Calculated properties

DFT-LDA run on AuPd3Sb8(0001) slab in R-3, 11.3 Å thick film finished: calculated bandgap = 0.00 eV
HISS run on PbKP(11-20) slab in P63mc, 4.1 Å thick film finished: calculated bandgap = 1.64 eV
r2SCAN meta-GGA run on PdTiSi(0 1 0) slab in Pnma, 5.6 Å thick film finished: calculated bandgap = 0.00 eV
r2SCAN meta-GGA run on EuC2 in I4/mmm, (100) surface, 7.6 Å film finished: calculated bandgap = 0.00 eV
DFT-LDA run on Cd2Mg2KAs3(11-20) slab in R-3m, 6.6 Å thick film finished: calculated bandgap = 0.60 eV
HSE06 hybrid DFT run on AuSn, (110) film, thickness t ≈ 15 Å finished: calculated bandgap = 0.00 eV
HISS run on Zn2MgP2 in P-3m1 finished: calculated bandgap = 1.49 eV
BEEF-vdW run on Ag8In3 in C2/m, (110) surface, 3.7 Å film finished: calculated bandgap = 0.00 eV